DFT results

GeHfO4 (space group Cmmm), -1.6% uniaxial strain along [001] by SevenNet-l3i5 (machine-learned potential) (remark: without LO-TO splitting) -> top zone-centre optical mode 760 cm⁻¹
Ge2O4S2Zr (space group P1) by SevenNet-l3i5 (machine-learned potential) (remark: without LO-TO splitting) -> top zone-centre optical mode 788 cm⁻¹